Relaxed structures from a DFT study of interstitial Ru at the perfect 60° dislocation in Si (Fd-3m)

They can include metastable forms and reference structures, such as a clean host or a free molecule. Learned potentials proposed many of the starting structures, and made any amorphous part.

The defect in the dipole's cell (RuSi576), relaxed in r2SCAN:
577
Lattice="18.2425 -18.9558 -1.0481 21.6862 18.9558 0.6063 0 0 15.3992" pbc="T T T"
Ru 30.274 -0.906 -0.351
Si 23.832 -0.406 -0.195
Si 25.984 0.448 -0.172
Si 17.607 -2.76 -0.066
Si 19.835 -16.201 0.015
Si 22.118 -15.397 0.025
Si 20.037 -6.719 0.047
Si 22.245 -5.923 0.043
Si 15.461 -3.598 0.005
Si 22.07 -3.558 -0.044
Si 28.897 -3.048 0.047
Si 24.272 -2.748 -0.035
Si 15.514 -15.407 0.076
Si 15.653 -13.062 0.141
Si 22.282 -13.027 0.072
Si 24.555 -12.254 0.11
Si 17.856 -12.241 0.092
Si 17.891 -9.884 0.108
Si 24.599 -9.855 0.105
Si 20.099 -9.082 0.081
Si 13.49 -6.84 0.146
Si 26.855 -6.586 0.107
Si 15.63 -5.952 0.087
Si 11.291 -3.182 0.141
Si 13.533 -9.159 0.178
Si 26.854 -9.028 0.16
Si 29.089 -5.583 0.153
Si 11.334 -9.898 0.345
Si 10.888 -0.933 0.33
Si 9.123 -6.149 0.482
Si 31.808 -2.543 0.469
Si 38.809 -0.423 0.526
Si 34.578 0.466 0.527
Si 6.911 -6.797 0.603
Si 9.138 -3.862 0.588
Si 32.346 -0.207 0.694
Si 34.988 2.782 0.747
Si 4.992 -2.751 0.757
Si 30.8 3.803 0.941
Si 33.022 6.748 0.89
Si 5.439 -0.413 0.971
Si 7.711 0.313 1.038
Si 1.159 0.41 0.98
Si 30.806 6.095 1.014
Si 8.403 2.625 1.133
Si 28.6 9.851 1.137
Si 28.745 2.813 1.209
Si 29.302 0.499 1.301
Si 10.84 3.303 1.339
Si 10.84 5.76 1.292
Si 26.478 6.732 1.293
Si 13.081 9.087 1.311
Si 26.419 9.069 1.285
Si 24.308 13.05 1.348
Si 17.673 5.918 1.429
Si 24.308 5.919 1.381
Si 13.09 6.656 1.356
Si 19.888 6.709 1.425
Si 19.837 9.073 1.4
Si 15.341 9.878 1.377
Si 22.05 9.871 1.373
Si 22.099 12.23 1.398
Si 15.389 12.274 1.384
Si 17.667 13.027 1.421
Si 24.464 15.405 1.422
Si 15.614 2.733 1.49
Si 22.313 2.741 1.523
Si 17.823 3.552 1.507
Si 24.471 3.57 1.458
Si 17.844 15.395 1.482
Si 20.13 16.19 1.486
Si 13.963 -0.454 1.673
Si 20.525 -0.412 1.713
Si 16.1 0.394 1.657
Si 22.707 0.4 1.716
Si 27.189 -0.314 1.807
Si 18.734 -3.565 1.875
Si 25.467 -3.515 1.945
Si 14.363 -2.806 1.924
Si 20.914 -2.76 1.862
Si 16.538 -16.232 1.981
Si 18.772 -15.399 1.954
Si 18.937 -13.038 2.007
Si 21.172 -12.237 1.999
Si 21.215 -9.871 2.005
Si 16.797 -9.092 2.039
Si 23.45 -9.08 2.02
Si 16.73 -6.74 2.012
Si 23.404 -6.705 1.979
Si 18.912 -5.925 1.965
Si 25.632 -5.886 2.012
Si 12.355 -3.911 2.045
Si 27.668 -2.629 2.006
Si 14.593 -12.249 2.077
Si 14.615 -9.917 2.101
Si 27.974 -9.892 2.101
Si 30.212 -6.547 2.101
Si 12.428 -6.194 2.123
Si 10.233 -9.174 2.307
Si 32.52 -5.87 2.264
Si 10.224 -6.872 2.367
Si 32.72 -3.494 2.388
Si 35.037 -2.751 2.387
Si 5.864 -5.973 2.549
Si 8.119 -2.955 2.546
Si 35.53 -0.414 2.459
Si 37.796 0.387 2.474
Si 5.935 -3.645 2.649
Si 31.299 0.759 2.557
Si 33.996 3.64 2.703
Si 10.839 -0.9 2.773
Si 34.076 5.962 2.792
Si 2.2 -0.405 2.905
Si 4.485 0.405 2.94
Si 31.789 3.005 2.851
Si 8.563 -0.672 2.958
Si 4.961 2.744 2.997
Si 29.721 6.811 2.979
Si 29.695 9.115 3.036
Si 7.305 3.474 3.06
Si 7.425 5.868 3.091
Si 27.719 3.556 3.238
Si 27.595 5.918 3.182
Si 9.71 6.622 3.192
Si 25.325 9.892 3.203
Si 11.956 9.955 3.205
Si 12.143 2.633 3.318
Si 14.28 5.892 3.3
Si 16.517 6.701 3.34
Si 23.199 6.717 3.304
Si 16.479 9.082 3.31
Si 23.142 9.07 3.287
Si 18.721 9.863 3.325
Si 18.775 12.232 3.342
Si 25.353 12.227 3.25
Si 21.017 13.027 3.334
Si 18.988 2.752 3.45
Si 25.569 2.784 3.401
Si 14.388 3.506 3.377
Si 21.175 3.556 3.428
Si 21.01 5.914 3.351
Si 21.199 15.387 3.399
Si 23.443 16.211 3.376
Si 12.677 0.312 3.499
Si 17.208 -0.418 3.622
Si 19.373 0.404 3.61
Si 23.897 -0.401 3.672
Si 26.059 0.482 3.691
Si 22.068 -3.557 3.814
Si 17.617 -2.762 3.791
Si 24.273 -2.747 3.834
Si 19.837 -16.2 3.867
Si 15.491 -15.427 3.918
Si 22.115 -15.393 3.875
Si 22.278 -13.026 3.922
Si 17.85 -12.25 3.941
Si 20.098 -9.084 3.929
Si 20.039 -6.72 3.894
Si 15.633 -5.952 3.942
Si 22.249 -5.922 3.891
Si 15.473 -3.598 3.85
Si 11.212 -3.001 3.853
Si 15.642 -13.073 3.982
Si 24.549 -12.259 3.958
Si 17.888 -9.89 3.957
Si 24.592 -9.866 3.953
Si 26.847 -9.061 4.01
Si 26.831 -6.637 3.96
Si 29.085 -5.744 4.025
Si 29.06 -3.302 3.959
Si 13.544 -9.178 4.058
Si 13.507 -6.869 4.051
Si 11.339 -9.899 4.203
Si 31.513 -2.632 4.239
Si 9.131 -6.103 4.318
Si 6.919 -6.767 4.443
Si 9.129 -3.803 4.41
Si 38.827 -0.43 4.386
Si 32.182 -0.329 4.379
Si 34.482 0.412 4.383
Si 5.016 -2.753 4.622
Si 34.955 2.743 4.59
Si 33.024 6.752 4.75
Si 1.152 0.413 4.828
Si 30.803 3.823 4.826
Si 5.54 -0.426 4.861
Si 30.805 6.112 4.886
Si 7.882 0.292 4.975
Si 8.436 2.631 4.993
Si 28.6 9.879 4.98
Si 10.847 5.765 5.144
Si 26.456 6.782 5.074
Si 26.411 9.106 5.096
Si 10.855 3.311 5.196
Si 24.302 5.934 5.225
Si 13.094 6.661 5.202
Si 13.081 9.093 5.154
Si 19.837 9.073 5.249
Si 15.345 9.869 5.23
Si 22.052 9.873 5.219
Si 22.1 12.233 5.248
Si 15.395 12.259 5.24
Si 24.316 13.041 5.203
Si 15.601 2.735 5.333
Si 28.728 2.938 5.276
Si 24.451 3.584 5.308
Si 17.669 5.916 5.277
Si 19.886 6.708 5.273
Si 17.672 13.022 5.273
Si 17.87 15.387 5.346
Si 24.479 15.401 5.283
Si 20.145 16.185 5.345
Si 22.3 2.751 5.364
Si 17.818 3.548 5.352
Si 13.827 -0.497 5.491
Si 20.528 -0.412 5.547
Si 15.99 0.385 5.486
Si 22.692 0.408 5.534
Si 18.734 -3.57 5.731
Si 20.911 -2.76 5.714
Si 27.239 -0.322 5.67
Si 16.53 -16.232 5.826
Si 18.769 -15.403 5.804
Si 23.406 -6.701 5.83
Si 18.918 -5.928 5.815
Si 12.28 -3.738 5.807
Si 25.518 -3.506 5.779
Si 14.361 -2.806 5.759
Si 27.771 -2.639 5.843
Si 18.934 -13.042 5.858
Si 14.602 -12.272 5.93
Si 21.171 -12.239 5.85
Si 21.215 -9.87 5.856
Si 16.799 -9.094 5.889
Si 23.453 -9.081 5.87
Si 16.737 -6.74 5.862
Si 12.38 -6.062 5.939
Si 25.64 -5.885 5.866
Si 14.629 -9.947 5.959
Si 27.972 -9.904 5.956
Si 30.223 -6.599 5.982
Si 10.237 -9.143 6.149
Si 32.517 -5.869 6.108
Si 10.216 -6.841 6.207
Si 32.642 -3.482 6.165
Si 34.998 -2.755 6.214
Si 35.512 -0.424 6.296
Si 37.787 0.384 6.317
Si 31.396 0.658 6.315
Si 5.881 -5.966 6.405
Si 8.183 -2.953 6.419
Si 29.106 0.859 6.398
Si 5.982 -3.635 6.512
Si 34.014 3.631 6.552
Si 34.082 5.956 6.641
Si 2.181 -0.405 6.74
Si 31.827 2.947 6.668
Si 4.447 0.414 6.752
Si 4.96 2.747 6.84
Si 29.704 6.862 6.827
Si 8.767 -0.728 6.915
Si 7.304 3.484 6.901
Si 7.422 5.872 6.937
Si 29.697 9.157 6.883
Si 27.507 6.149 7.032
Si 9.709 6.617 7.043
Si 27.572 3.866 7.072
Si 23.143 9.08 7.136
Si 11.96 9.922 7.068
Si 25.339 9.872 7.06
Si 25.37 12.216 7.104
Si 12.147 2.603 7.177
Si 25.551 2.791 7.238
Si 14.386 3.498 7.23
Si 14.278 5.886 7.151
Si 21.012 5.916 7.2
Si 16.515 6.695 7.193
Si 23.198 6.731 7.151
Si 16.479 9.075 7.164
Si 18.72 9.859 7.177
Si 18.772 12.227 7.196
Si 21.015 13.021 7.186
Si 23.433 16.209 7.223
Si 18.982 2.754 7.296
Si 21.169 3.557 7.276
Si 21.197 15.381 7.257
Si 17.189 -0.414 7.432
Si 12.744 0.287 7.423
Si 19.36 0.405 7.432
Si 23.803 -0.402 7.496
Si 25.946 0.442 7.488
Si 17.594 -2.758 7.628
Si 19.838 -16.205 7.718
Si 22.119 -15.402 7.726
Si 20.037 -6.721 7.746
Si 22.247 -5.923 7.741
Si 15.452 -3.596 7.702
Si 22.081 -3.558 7.653
Si 24.29 -2.738 7.665
Si 15.499 -15.431 7.774
Si 15.645 -13.08 7.84
Si 22.279 -13.032 7.773
Si 24.551 -12.265 7.81
Si 17.849 -12.25 7.792
Si 17.889 -9.89 7.807
Si 24.592 -9.87 7.805
Si 20.098 -9.084 7.78
Si 13.492 -6.832 7.845
Si 26.833 -6.639 7.815
Si 15.63 -5.948 7.785
Si 29.076 -3.293 7.836
Si 11.291 -3.178 7.841
Si 13.538 -9.149 7.876
Si 26.847 -9.065 7.863
Si 29.087 -5.746 7.883
Si 11.339 -9.878 8.045
Si 10.888 -0.929 8.03
Si 31.529 -2.63 8.086
Si 9.123 -6.142 8.183
Si 38.817 -0.429 8.239
Si 32.239 -0.328 8.218
Si 34.516 0.401 8.242
Si 6.908 -6.783 8.306
Si 9.138 -3.856 8.288
Si 34.969 2.734 8.437
Si 4.997 -2.754 8.458
Si 30.801 3.852 8.61
Si 33.029 6.774 8.585
Si 5.441 -0.416 8.672
Si 7.713 0.311 8.738
Si 1.165 0.405 8.688
Si 30.813 6.136 8.705
Si 8.403 2.622 8.833
Si 28.592 9.87 8.842
Si 29.036 0.902 8.85
Si 28.641 3.154 8.977
Si 10.841 3.3 9.039
Si 10.841 5.754 8.993
Si 26.439 6.796 9.011
Si 13.084 9.075 9.014
Si 26.4 9.115 8.995
Si 24.314 13.038 9.046
Si 24.434 3.594 9.144
Si 17.674 5.918 9.129
Si 24.286 5.941 9.078
Si 13.092 6.648 9.057
Si 19.889 6.709 9.123
Si 19.839 9.072 9.1
Si 15.342 9.871 9.082
Si 22.053 9.87 9.073
Si 22.101 12.228 9.098
Si 15.387 12.267 9.092
Si 17.665 13.023 9.125
Si 24.472 15.395 9.122
Si 15.613 2.736 9.188
Si 22.287 2.752 9.218
Si 17.823 3.553 9.206
Si 17.832 15.391 9.189
Si 20.124 16.185 9.191
Si 13.963 -0.451 9.373
Si 20.486 -0.414 9.397
Si 27.153 -0.29 9.437
Si 16.1 0.397 9.357
Si 22.652 0.406 9.386
Si 20.893 -2.761 9.541
Si 18.718 -3.57 9.564
Si 25.51 -3.493 9.624
Si 14.361 -2.803 9.624
Si 16.535 -16.236 9.678
Si 18.771 -15.4 9.652
Si 18.936 -13.039 9.705
Si 21.172 -12.237 9.698
Si 21.217 -9.869 9.705
Si 16.792 -9.098 9.737
Si 23.453 -9.077 9.719
Si 16.725 -6.746 9.71
Si 23.406 -6.697 9.678
Si 18.906 -5.929 9.662
Si 25.639 -5.877 9.713
Si 12.354 -3.908 9.746
Si 27.753 -2.601 9.69
Si 14.582 -12.261 9.771
Si 14.609 -9.925 9.797
Si 27.971 -9.91 9.808
Si 30.218 -6.602 9.837
Si 12.429 -6.19 9.822
Si 10.233 -9.164 10.006
Si 32.509 -5.863 9.965
Si 32.616 -3.473 10.035
Si 31.151 0.725 10.001
Si 10.224 -6.864 10.068
Si 34.978 -2.754 10.075
Si 8.122 -2.954 10.25
Si 35.502 -0.425 10.165
Si 37.778 0.384 10.176
Si 5.864 -5.971 10.257
Si 5.938 -3.644 10.354
Si 33.975 3.618 10.371
Si 10.842 -0.899 10.476
Si 31.773 2.942 10.466
Si 34.063 5.947 10.477
Si 2.208 -0.411 10.608
Si 4.49 0.402 10.642
Si 8.565 -0.671 10.66
Si 4.962 2.741 10.698
Si 29.712 6.83 10.672
Si 29.694 9.131 10.735
Si 7.305 3.469 10.761
Si 7.423 5.862 10.792
Si 27.553 6.026 10.917
Si 9.709 6.61 10.895
Si 11.958 9.919 10.92
Si 25.32 9.901 10.928
Si 12.145 2.633 11.02
Si 27.639 3.698 11
Si 14.282 5.89 11.005
Si 16.519 6.699 11.043
Si 23.191 6.722 11.012
Si 16.481 9.079 11.014
Si 23.139 9.074 10.993
Si 18.723 9.859 11.027
Si 18.776 12.227 11.043
Si 25.351 12.233 10.963
Si 21.02 13.022 11.035
Si 25.526 2.82 11.082
Si 14.39 3.505 11.08
Si 21.166 3.558 11.134
Si 21.005 5.916 11.057
Si 21.201 15.382 11.099
Si 23.446 16.205 11.075
Si 12.68 0.312 11.202
Si 18.982 2.752 11.153
Si 17.206 -0.418 11.324
Si 23.819 -0.398 11.323
Si 19.37 0.404 11.314
Si 25.95 0.506 11.291
Si 15.472 -3.6 11.549
Si 22.041 -3.561 11.482
Si 17.615 -2.763 11.487
Si 24.233 -2.741 11.483
Si 19.834 -16.201 11.565
Si 15.484 -15.426 11.609
Si 22.113 -15.394 11.573
Si 22.276 -13.027 11.621
Si 17.846 -12.252 11.638
Si 20.095 -9.087 11.628
Si 20.032 -6.723 11.591
Si 15.63 -5.956 11.64
Si 22.24 -5.925 11.586
Si 11.214 -3 11.557
Si 15.637 -13.073 11.677
Si 24.548 -12.261 11.657
Si 17.885 -9.892 11.655
Si 24.589 -9.868 11.653
Si 26.843 -9.064 11.711
Si 13.505 -6.875 11.749
Si 26.823 -6.64 11.663
Si 29.071 -5.742 11.727
Si 29.018 -3.294 11.686
Si 13.54 -9.185 11.755
Si 11.334 -9.909 11.897
Si 9.133 -6.102 12.021
Si 31.467 -2.604 11.952
Si 32.032 -0.257 11.956
Si 6.921 -6.768 12.148
Si 9.131 -3.802 12.114
Si 38.821 -0.432 12.08
Si 34.408 0.432 12.053
Si 5.017 -2.752 12.326
Si 34.941 2.75 12.269
Si 33.016 6.738 12.437
Si 1.148 0.412 12.523
Si 30.821 3.786 12.461
Si 5.543 -0.426 12.564
Si 30.799 6.083 12.554
Si 7.884 0.291 12.678
Si 8.437 2.63 12.695
Si 28.601 9.878 12.688
Si 10.847 5.763 12.849
Si 26.45 6.799 12.834
Si 26.409 9.12 12.831
Si 28.768 2.846 12.871
Si 10.856 3.31 12.899
Si 24.299 5.935 12.933
Si 13.095 6.657 12.91
Si 13.082 9.087 12.87
Si 15.343 9.874 12.93
Si 22.051 9.87 12.927
Si 15.391 12.267 12.938
Si 24.314 13.044 12.912
Si 15.603 2.732 13.038
Si 24.441 3.585 13.017
Si 17.67 5.913 12.982
Si 19.886 6.706 12.98
Si 19.837 9.071 12.953
Si 22.101 12.231 12.952
Si 17.669 13.021 12.971
Si 17.849 15.386 13.025
Si 24.48 15.402 12.987
Si 20.132 16.183 13.032
Si 22.292 2.751 13.071
Si 17.819 3.545 13.059
Si 13.831 -0.5 13.195
Si 27.025 -0.335 13.243
Si 15.995 0.382 13.192
Si 22.699 0.409 13.24
Si 20.533 -0.411 13.253
Si 18.737 -3.569 13.426
Si 25.408 -3.526 13.425
Si 20.915 -2.76 13.406
Si 16.521 -16.23 13.52
Si 18.763 -15.404 13.499
Si 21.168 -12.242 13.549
Si 23.392 -6.711 13.528
Si 18.918 -5.927 13.514
Si 12.283 -3.744 13.509
Si 14.365 -2.81 13.462
Si 27.595 -2.638 13.482
Si 18.931 -13.043 13.555
Si 14.605 -12.266 13.628
Si 21.21 -9.875 13.555
Si 16.8 -9.092 13.588
Si 23.445 -9.086 13.569
Si 16.737 -6.739 13.561
Si 12.38 -6.069 13.639
Si 25.617 -5.892 13.56
Si 14.63 -9.944 13.657
Si 27.973 -9.892 13.659
Si 30.212 -6.558 13.694
Si 10.237 -9.158 13.848
Si 32.514 -5.85 13.803
Si 29.005 0.647 13.79
Si 10.216 -6.853 13.907
Si 32.669 -3.459 13.853
Si 35.011 -2.745 13.904
Si 35.479 -0.409 13.96
Si 37.768 0.388 13.998
Si 31.51 0.762 14.017
Si 5.881 -5.967 14.109
Si 8.182 -2.954 14.122
Si 5.981 -3.636 14.215
Si 34.035 3.647 14.241
Si 34.084 5.966 14.334
Si 2.179 -0.401 14.436
Si 31.832 3.024 14.363
Si 4.445 0.417 14.45
Si 4.959 2.75 14.539
Si 29.722 6.824 14.518
Si 8.767 -0.729 14.617
Si 7.304 3.487 14.601
Si 7.422 5.877 14.637
Si 29.701 9.127 14.578
Si 27.557 6.029 14.725
Si 9.709 6.625 14.744
Si 27.661 3.707 14.767
Si 23.145 9.074 14.843
Si 11.956 9.948 14.774
Si 25.337 9.879 14.782
Si 25.369 12.222 14.816
Si 12.147 2.601 14.878
Si 25.568 2.774 14.93
Si 14.386 3.495 14.933
Si 14.278 5.883 14.856
Si 21.015 5.912 14.907
Si 16.514 6.696 14.893
Si 23.202 6.722 14.863
Si 16.477 9.077 14.862
Si 18.718 9.86 14.877
Si 18.772 12.228 14.893
Si 21.013 13.022 14.885
Si 21.19 15.382 14.947
Si 23.427 16.215 14.919
Si 18.988 2.75 15.003
Si 21.175 3.551 14.989
Si 17.202 -0.417 15.14
Si 12.743 0.284 15.124
Si 19.378 0.401 15.145
